Cs₂NiSb₂ (P3₁21); r2SCAN; net magnetic moment μ 0.00 μ_B/atom
NaLi₂N₃ (P2/m); r2SCAN; mass density 2.28 g/cm^3; cohesive energy per atom 3.37 eV atom⁻¹; electronic DOS g(E_F) 0.19 per eV per atom
alpha-trilithium nitride; PBE; G 33 GPa; modulus of elasticity 82 GPa
B2H5Cl (P21/m); r²SCAN+rVV10; E_f -0.23 eV atom⁻¹
Li5LaGe2 (R-3m); r²SCAN+rVV10; mass density 3.36 g/cm^3; formation energy ΔE_cp relative to the most competing phases 28 meV/atom; cohesive energy per atom 3.03 eV atom⁻¹; electronic DOS g(E_F) 0.20 per eV per atom
GeV₅O₁₂ (Cmmm); r2SCAN; mass density 4.95 g/cm^3; formation energy ΔE_cp relative to the most competing phases 21 meV/atom; cohesive energy per atom 5.89 eV atom⁻¹; electronic DOS g(E_F) 0.38 per eV per atom
Li₇B₆ (P-6m2); PBE; calculated band gap E_g 0.00 eV
LuAcCl6 (P-6); r²SCAN+rVV10; E_f -2.72 eV atom⁻¹
Y₂Co₂ZnSi₃ (Amm2); r2SCAN; formation energy ΔE_cp relative to the most competing phases 27 meV/atom
CeW₄B₄ (P4₂/n); PBE; net magnetic moment μ 0.00 μ_B/atom
U4As3 (I-43d); PBE; E_f -0.55 eV atom⁻¹
PbSnS₂ (P2₁/m); r2SCAN; bulk modulus B 28 GPa
K₃AgBr₄ (Pm-3m); r²SCAN+rVV10; net magnetic moment μ 0.00 μ_B/atom
MnO₂ (manganese(IV) oxide) (Pbcn); r²SCAN+U+rVV10; maximum altermagnetic spin splitting 0.32 eV; average AM spin splitting 0.053 eV; E(lowest non-altermagnetic order) − E(lowest altermagnetic order) 0.0 meV per magnetic atom
RaTiO₃ (P4mm); r²SCANh; calculated band gap E_g 3.08 eV
NiIrF₆ (R-3); r²SCAN+U; net magnetic moment μ 0.38 μ_B/atom
Chevrel-phase HgMo₆S₈; r2SCAN; mass density 6.11 g/cm^3; formation energy ΔE_cp relative to the most competing phases 37 meV/atom; cohesive energy per atom 4.60 eV atom⁻¹; electronic DOS g(E_F) 0.55 per eV per atom
Co₂NiBe₂ (I4/mmm); r2SCAN; bulk modulus B 184 GPa
fluorite-type cobaltous fluoride; r²SCAN+U; mass density 5.21 g/cm^3; formation energy ΔE_cp relative to the most competing phases 36 meV/atom [experiment: CoF2 (tetragonal, P42/mnm): density 4.46 g/cm³]
Na₄Hg₃F₁₃ (P-1); r2SCAN (remark: the magnetic order is undecided); net magnetic moment μ 0.05 μ_B/atom
BaThAt₆ (P2₁); r2SCAN; net magnetic moment μ 0.00 μ_B/atom
Li6Sb4S9 (C2/m), ion: Li, by: vacancy; the learned potential PET-MAD (on structures that it relaxed and DFT didn't); MLIP energy barrier for lithium migration via the vacancy mechanism 0.33 eV
Cs₆PdPt₂ (Cmcm); PBE; E_f 0.04 eV atom⁻¹
Ag₂TiBr₆ (R-3); GW (G₀W₀@r²SCAN); calculated band gap E_g 2.15 eV